Computed values

Task: estimate the r²SCAN+rVV10 on rev-vdW-DF2 geometries result for an ordered monolayer of the phosphonic acid C7H9O3P (R-PO(OH)2 → RPO3H* + ½ H2, R = benzyl) on bare Al(111) (4.84 molecules per nm², 2 per cell) (remark: this kind of calculation missed its lab check; such changes were mostly too negative; a thicker slab binds a little more weakly).
Answer: change in work function after coating (Δφ) -1.80 eV